Q: What does r2SCAN+U+rVV10 give for KYVBr$_6$ (P$\bar{3}$1c)?
A: The mean K Bader volume is 21.9 Å^3, the mean Y Bader volume is 14.7 Å^3, the mean V Bader volume is 12.4 Å^3 and the mean Br Bader volume is 40.5 Å^3.

Task: estimate the DFT (r2SCAN) result for CsNaZnH4 (P21/m).
Answer: mean Cs Bader volume 38.3 Å^3, mean Na Bader volume 10.1 Å^3, mean Zn Bader volume 16.6 Å^3 and mean H Bader volume 13.5 Å^3

Task: estimate the DFT (r2SCAN) result for TiFe$_{14}$Al (Cmmm).
Answer: mean Ti Bader volume 9.4 Å^3, mean Fe Bader volume 12.5 Å^3 and mean Al Bader volume 8.2 Å^3

Task: estimate the r2SCAN+rVV10 result for Cs$_4$Sr$_3$Br$_{10}$ (I4/mmm).
Answer: mean Cs Bader volume 43.8 Å^3, mean Sr Bader volume 18.3 Å^3 and mean Br Bader volume 46.0 Å^3

Task: estimate the DFT (r2SCAN) result for TiNb$_2$Bi (Cmcm).
Answer: mean Ti Bader volume 13.2 Å^3, mean Nb Bader volume 18.4 Å^3 and mean Bi Bader volume 30.3 Å^3

Q: What does DFT (r2SCAN) give for Yb(SeO$_3$)F (P2$_1$/c)?
A: The mean Yb Bader volume is 11.9 Å^3, the mean Se Bader volume is 13.4 Å^3, the mean O Bader volume is 13.6 Å^3 and the mean F Bader volume is 12.5 Å^3.

Task: estimate the r2SCAN+rVV10 result for Ba$_2$SrB$_2$S$_6$ (C2/m).
Answer: mean Ba Bader volume 27.4 Å^3, mean Sr Bader volume 18.4 Å^3, mean B Bader volume 4.4 Å^3 and mean S Bader volume 31.9 Å^3

Q: What does r2SCAN+rVV10 give for LiTlReCl6 (P-31c)?
A: The mean Li Bader volume is 3.5 Å^3, the mean Tl Bader volume is 32.8 Å^3, the mean Re Bader volume is 13.4 Å^3 and the mean Cl Bader volume is 30.5 Å^3.

Q: What does DFT (r2SCAN) give for ScAgGa$_2$ (P4/mmm)?
A: The mean Sc Bader volume is 11.3 Å^3, the mean Ag Bader volume is 20.6 Å^3 and the mean Ga Bader volume is 19.1 Å^3.

Task: estimate the DFT (r2SCAN) result for La$_2$Pt$_6$InB (R$\bar{3}$m).
Answer: mean La Bader volume 20.6 Å^3, mean Pt Bader volume 21.4 Å^3, mean In Bader volume 16.5 Å^3 and mean B Bader volume 5.5 Å^3

Q: What does DFT (r2SCAN) give for YZn$_{11}$ (I4$_1$/amd)?
A: The mean Y Bader volume is 16.9 Å^3 and the mean Zn Bader volume is 15.1 Å^3.

Task: estimate the DFT (r2SCAN) result for DyPdGe (Imm2).
Answer: mean Dy Bader volume 16.3 Å^3, mean Pd Bader volume 21.5 Å^3 and mean Ge Bader volume 20.1 Å^3

Q: What does DFT (r2SCAN) give for La$_3$Pt$_4$P$_4$ (Immm)?
A: The mean La Bader volume is 20.4 Å^3, the mean Pt Bader volume is 21.1 Å^3 and the mean P Bader volume is 17.6 Å^3.

Task: estimate the r2SCAN+rVV10 result for Bi$_2$CuS$_3$ (P$\bar{1}$).
Answer: mean Bi Bader volume 25.8 Å^3, mean Cu Bader volume 15.7 Å^3 and mean S Bader volume 26.7 Å^3

Task: estimate the r2SCAN+rVV10 result for K2PbPuTe4 (P2/m).
Answer: mean K Bader volume 22.8 Å^3, mean Pb Bader volume 27.5 Å^3, mean Pu Bader volume 22.6 Å^3 and mean Te Bader volume 49.6 Å^3

Task: estimate the DFT (r2SCAN) result for Y2W2O9 (P-1).
Answer: mean Y Bader volume 12.3 Å^3, mean W Bader volume 9.4 Å^3 and mean O Bader volume 13.0 Å^3

Task: estimate the r2SCAN+rVV10 result for YTeCl (Pmmn).
Answer: mean Y Bader volume 15.6 Å^3, mean Te Bader volume 45.9 Å^3 and mean Cl Bader volume 35.9 Å^3

Task: estimate the r2SCAN+U result for LiTlCoF$_6$ (P4$_2$nm).
Answer: mean Li Bader volume 3.1 Å^3, mean Tl Bader volume 15.0 Å^3, mean Co Bader volume 9.2 Å^3 and mean F Bader volume 14.2 Å^3

Q: What does DFT (r2SCAN) give for Sr$_4$Nb$_3$O$_{10}$ (I4/mmm)?
A: The mean Sr Bader volume is 16.8 Å^3, the mean Nb Bader volume is 9.7 Å^3 and the mean O Bader volume is 13.8 Å^3.

Q: What does r2SCAN+U give for MgCoGaO4 (P4122)?
A: The mean Mg Bader volume is 4.3 Å^3, the mean Co Bader volume is 7.1 Å^3, the mean Ga Bader volume is 8.7 Å^3 and the mean O Bader volume is 11.8 Å^3.

Q: What does DFT (r2SCAN) give for cubic perovskite KZnF$_3$?
A: The mean K Bader volume is 17.6 Å^3, the mean Zn Bader volume is 8.3 Å^3 and the mean F Bader volume is 13.5 Å^3.

Q: What does r2SCAN+rVV10 give for BaV$_2$F$_{12}$ (C2)?
A: The mean Ba Bader volume is 22.6 Å^3, the mean V Bader volume is 5.7 Å^3 and the mean F Bader volume is 13.9 Å^3.

Task: estimate the DFT (r2SCAN) result for AcMg$_2$TaN$_4$ (Pmn2$_1$).
Answer: mean Mg Bader volume 5.5 Å^3, mean Ac Bader volume 23.8 Å^3, mean Ta Bader volume 12.3 Å^3 and mean N Bader volume 19.1 Å^3

Q: What does r2SCAN+U+rVV10 give for VBr$_2$ (R$\bar{3}$m)?
A: The mean V Bader volume is 12.1 Å^3 and the mean Br Bader volume is 32.4 Å^3.

Task: estimate the r2SCAN+U result for Rb$_2$CrCl$_2$F$_4$ (I4/mmm).
Answer: mean Rb Bader volume 26.9 Å^3, mean Cr Bader volume 6.9 Å^3, mean Cl Bader volume 30.3 Å^3 and mean F Bader volume 16.0 Å^3

Task: estimate the DFT (r2SCAN) result for Cr$_2$MnCo (F$\bar{4}$3m).
Answer: mean Cr Bader volume 12.0 Å^3, mean Mn Bader volume 12.1 Å^3 and mean Co Bader volume 13.7 Å^3

Task: estimate the r2SCAN+rVV10 result for WP$_4$O$_{13}$ (P$\bar{1}$).
Answer: mean W Bader volume 8.5 Å^3, mean P Bader volume 3.0 Å^3 and mean O Bader volume 15.4 Å^3

Task: estimate the r2SCAN+U result for YNiPuO$_6$ (P$\bar{3}$1c).
Answer: mean Y Bader volume 12.8 Å^3, mean Ni Bader volume 8.7 Å^3, mean Pu Bader volume 12.8 Å^3 and mean O Bader volume 13.8 Å^3

Task: estimate the DFT (r2SCAN) result for Ti$_3$Ni$_7$ (P$\bar{1}$).
Answer: mean Ti Bader volume 9.4 Å^3 and mean Ni Bader volume 13.0 Å^3

Task: estimate the DFT (r2SCAN) result for Rb6OsF12 (R-3).
Answer: mean Rb Bader volume 27.5 Å^3, mean Os Bader volume 10.6 Å^3 and mean F Bader volume 18.6 Å^3

Task: estimate the DFT (r2SCAN) result for YbZn$_2$(PO$_4$)$_2$ (P$\bar{1}$).
Answer: mean Yb Bader volume 14.7 Å^3, mean Zn Bader volume 11.0 Å^3, mean P Bader volume 2.8 Å^3 and mean O Bader volume 15.3 Å^3

Task: estimate the DFT (r2SCAN) result for CsBa$_2$Al$_2$F$_{11}$ (I4/mmm).
Answer: mean Cs Bader volume 35.5 Å^3, mean Ba Bader volume 22.9 Å^3, mean Al Bader volume 3.0 Å^3 and mean F Bader volume 14.7 Å^3